Calculated properties

Formula	System	Functional	Remark	Lower bound on log10 of the ratio of uptake rates, Ru(0001) to SiOCH, at 150 °C	Lower bound on log10 of the ratio of uptake rates, Ru(0001) to SiOCH, at 250 °C	Lower bound on log10 of the ratio of uptake rates, Ru(0001) to SiOCH, at 350 °C	Upper limit of the common logarithm of the uptake rate on Ru(0001) divided by that on SiOCH, 150 °C	Upper limit of the common logarithm of the uptake rate on Ru(0001) divided by that on SiOCH, 250 °C	Upper limit of the common logarithm of the uptake rate on Ru(0001) divided by that on SiOCH, 350 °C
bare Ru(0001) against SiOCH (modelled by methylated amorphous SiO2 with 2.8 Si-CH3 and 1.4 OH per nm²)	initial uptake of (1-ethyl-1,4-cyclohexadiene)(ethylbenzene)ruthenium after the inhibitor butanal (100 Pa; a layer with a one-molecule gap in each cell wherever it stays), p_precursor = 10 Pa	transition-state theory on optB88-vdW//r2SCAN+rVV10 (no better than guessing on published processes)	r2SCAN+rVV10 missed its lab check on sticking probabilities; first steps on ideal surfaces, not a film's selectivity; one patch of a glass that a learned potential made; the limits are for a further step that takes 1 s or no time; the slab may have a lower form; this approach missed its lab check on selectivity; uptake on Ru(0001) is rough; uptake on SiOCH may be too low	-1.8	-1.0	-0.5	0.2	3.2	4.4